Computed values

formula, theory, remark, result
aragonite-type LaBO3(011) grown on hexagonal MoSe2(0001), r²SCAN+rVV10, -, work of separation 0.403 J/m²; shortest distance across 3.26 Å; interface dipole -0.216 eV
orthorhombic V3B4(112) grown on hexagonal Ru(10-10), r²SCAN+rVV10, -, work of separation 4.92 J/m²; shortest distance across 1.97 Å; contact potential -0.124 eV
hexagonal BeO(11-20) grown on fergusonite GdNbO4(110), r²SCAN+rVV10, -, work of separation 1.07 J/m²; shortest distance across 1.62 Å; interface dipole 1.73 eV
tetragonal NaMgAs(001) grown on cubic ZnFe2O4(100), r²SCAN+rVV10, -, work of separation 1.45 J/m²; shortest distance across 2.19 Å; interface dipole -3.17 eV
Fm-3m NiSi2(110) on I-42d AgAlTe2(101), r²SCAN+rVV10, this method failed a lab check: work of separation, work of separation 0.911 J/m²
AgMg(110) deposited on C-ended Ti3AlC(111), r²SCAN+rVV10, -, work of separation 3.00 J/m²; work of adhesion (at most twice the metal's surface energy) 2.18 J/m²; contact angle 0 degrees; spacing 1.36 Å
hexagonal Pd2Si(11-21) grown on tetragonal CuAl2(211), r²SCAN+rVV10, -, work of separation 2.76 J/m²; shortest distance across 2.35 Å; contact potential 0.823 eV
cubic KMnF3(111) grown on hexagonal MoTe2(0001), r²SCAN+rVV10, -, work of separation 0.343 J/m²; shortest distance across 2.95 Å; interface dipole 0.419 eV
"cubic BP(111)A grown on antifluorite Li2O(111), coincidence cell 2", r²SCAN+rVV10, -, work of separation 1.54 J/m²; shortest distance across 1.61 Å; interface dipole 4.39 eV
Ni(111) deposited on WO3(001), r²SCAN+rVV10, this method failed a lab check: a work of adhesion's change between two substrates, work of separation 0.960 J/m²; work of adhesion (at most twice the metal's surface energy) 0.956 J/m²; contact angle 128 degrees
Fm-3m LaN(100) on P-4m2 CdZnTe2(100) [zincblende (110)], r²SCAN+rVV10, -, work of separation 0.671 J/m²; shortest distance across 2.23 Å; interface dipole -1.78 eV
"bcc Na(110) grown on hexagonal NbB2(0001), coincidence cell 4", r²SCAN+rVV10, -, work of separation 2.07 J/m²; shortest distance across 2.56 Å; contact potential -3.41 eV
monoclinic In2Ge2O7(110) grown on monoclinic LaNbO4(22-1), r²SCAN+rVV10, -, work of separation 1.55 J/m²; shortest distance across 2.07 Å; interface dipole 0.397 eV
cubic ScB12(110) grown on orthorhombic GeS(001), r²SCAN+rVV10, this method failed a lab check: work of separation, work of separation 1.55 J/m²
"R-3m RbHoO2(0001) on P63/mmc InGaO3(0001), fit 2", r²SCAN+rVV10, -, work of separation 0.559 J/m²; shortest distance across 3.10 Å; interface dipole -2.95 eV
P-421m BaSe3(100) on P63mc CuI(0001)A, r²SCAN+rVV10, -, work of separation 0.453 J/m²; shortest distance across 2.37 Å; interface dipole -0.460 eV